Computed values

Formula	Space group	Case	Theory	Remark	Result
ordered Hf0.5Zr1.5CAs	P3m1, #156	-	LDA (VWN)	-	density of states within about 0.2 eV of the Fermi level 0.563 states/eV per atom
Zn2Pb3S3Te2	R3m, #160	lattice parameters set to Pb3Cd2S3Te2 values	DFT (r2SCAN)	doubtful: the cells may differ in a second way, such as a distortion that only some of them made, so their differences needn't come from the stated change	computed band gap 0.44 eV
Mn2La4Ca2ON	I4/mmm, #139	-	hybrid DFT (HSE06)	without LO-TO splitting	highest zone-center phonon frequency 337 cm⁻¹
MgCaSb	I4/mmm, #139	-	DFT-PBEsol	-	density of states within about 0.2 eV of the Fermi level 0.254 states/eV per atom; shear modulus (Hill average) 30.74 GPa; Young's modulus (Hill average) 75.40 GPa; elastic constant C11 85.42 GPa; elastic constant C12 38.35 GPa; elastic constant C13 16.93 GPa